Calculated properties

ZrTiRh (space group Imma) / DFT (r2SCAN) / unscreened plasma energy of free electrons: 3.35 eV / least unscreened plasma energy over polarisations: 3.24 eV / lowest plasmon: 9.63 eV / plasmonic quality −ε1/ε2 at 633 nm: 0.00 / sunlight absorbed by an opaque piece: 40 % / daylight through a 10 nm film: 18 %
FeCo2NiN (space group P4/mmm) / DFT (r2SCAN) / log moment slope with log volume: 0.70 / hydrostatic bulk modulus: 213 GPa